Simulation summary

compound & symmetry & theory & remark & energy relative to the composition-weighted average of ZrTaN and HfTaN in their P4/nmm forms [meV per atom] \\
\hline
HfZr3Ta4N4 & I4mm & optB86b-vdW & doubtful: it includes the strain energy of another functional's geometry & 1.075 \\